HSE06-D3(BJ)//r2SCAN+rVV10 predicts that the etch step (*Si)3Si• + CF3I(g) → (*Si)3SiI + CF3(g) (the dangling bond taking I from CF3I) on H-terminated Si(111) (one H per surface Si atom) (A_cell = 1.15 nm²) (remark: this method missed its lab check on barriers; a barrierless path may exist; semilocal DFT tends to lower or remove radicals' barriers) has a ΔE‡ relative to the adsorbed reactants of 0.41 eV, a transition state energy E_TS referenced to the free reactants of 0.01 eV, an activation energy of the reverse reaction starting from the adsorbed products of 0.99 eV and an effective activation energy E_a,eff (largest rise from any state to any subsequent state, desorption included) of 0.41 eV.

HSE06 (relaxed in HSE06) gives an O2_i molecule in a-In-Ga-Zn-O at an In:Ga:Zn atomic ratio of 2:1:3 (at a site beside a void where it rests at charge 0 as a triplet O2 molecule, with O bonded to Zn at 2.29 Å, and O bonded to In at 2.55 Å) (remark: a learned potential made the glass; not checked against measurements, and a related check on crystals missed; one site in one model; includes a lasting rearrangement of the glass) an effective electron correlation energy (U) of 0.03 eV.

scalar-relativistic CCSD(T) predicts that the isolated neutral Rb–Ta diatomic system (lowest electronic state found, head-on collision, vs. center-of-mass energy) (remark: not checked against measurements) has a turning-point distance for a collision energy of 300 eV of 0.935 Å and a turning-point distance for a collision energy of 1000 eV of 0.688 Å.

scalar-relativistic LDA predicts that the isolated neutral O–Mg diatomic system (lowest state found, E(AB) − E(A) − E(B)) (remark: not checked against measurements) has an energy relative to the separated atoms at R = 0.3 Å of 1015.9 eV, an energy relative to the separated atoms at R = 0.35 Å of 700.2 eV, an energy relative to the separated atoms at R = 0.4 Å of 491.2 eV, an energy relative to the separated atoms at R = 0.45 Å of 350.8 eV, an energy relative to the separated atoms at R = 0.5 Å of 255.2 eV and an energy relative to the separated atoms at R = 0.6 Å of 142.6 eV.